Calculated properties

Compound	Symmetry	Functional	Result
ZrNbNi6	P-6m2	r2SCAN	formation energy per atom -0.35 eV atom⁻¹
monoclinic Hf3O8Si	No. 5	r2SCAN	total magnetic moment per atom 0.00 Bohr magnetons per atom
orthorhombic NiPdSi2	No. 26	isotropic Eliashberg theory in r²SCAN	isotropic Eliashberg Tc (r2SCAN) 0.0 K
beta-O4SiSr2	No. 14	r2SCAN	r2SCAN phonon thermal conductivity in the a direction at room temperature from Boltzmann transport theory 1.63 W/(m·K); r2SCAN lattice thermal conductivity κL in the b direction at room temperature from the phonon Boltzmann equation 2.28 W/(m·K); lattice thermal conductivity along [001] at room temperature obtained by solving the BTE with r2SCAN force constants 1.58 W/(m·K); mean free path above which phonons carry half of the heat at room temperature (Boltzmann transport, r²SCAN) 13.8 nm; directionally averaged lattice thermal conductivity κl at room temperature for a monoisotopic composition (Peierls–Boltzmann equation, r2SCAN) 1.81 W/(m·K); relative weight of four-phonon processes in the scattering of heat-conducting phonons at room temperature (r2SCAN Boltzmann transport) 13.0 %